Simulation summary

## CoCu (P4/nmm, #129)
DFT (PBEsol) results
ħω_p,ab: 6.607 eV
intraband plasma energy for polarisation parallel to the c axis: 5.725 eV
⟨ρλ⟩ (orientational average): 6.200 10⁻¹⁶ Ω m²
bulk resistivity × MFP, basal plane: 5.502 10⁻¹⁶ Ω m²
ρλ along the c-axis: 8.311 10⁻¹⁶ Ω m²
Poisson's ratio νH in the Hill approximation: 0.321